{"compound": "InGaZnO₄ (amorphous, bare surface)", "system": "surface Zn atom (bonded to 4 O; 1.8 Å below the adsorbate-free surface's top heavy atom) beside reacted GaEt3 (split into C4H10Ga (on O) and C2H5 (on Ga)), adsorption density 0.86 nm⁻²", "method": "HSE06 ΔSCF on r2SCAN+rVV10 geometries", "remark": "its lab check passed, but had no case like this; one small patch, and a learned potential made the glass; other products may be lower", "core-level Zn 2p3/2 binding-energy shift (relative to the substrate's own line) [eV]": 0.33}